[PET-MAD-S 1.6 (machine-learned potential)] Ti4C2Te3Se in Amm2 (remark: doubtful: it includes the strain energy of another functional's geometry): energy of mixing from Ti2CTe2 and Ti2CSe2 in the I4/mmm structure = -3.994 meV/atom
[LDA] Ti2CTeSe in Cmcm (remark: doubtful: it includes the strain energy of another functional's geometry): energy of mixing from Ti2CTe2 and Ti2CSe2 in the I4/mmm structure = 5.155 meV/atom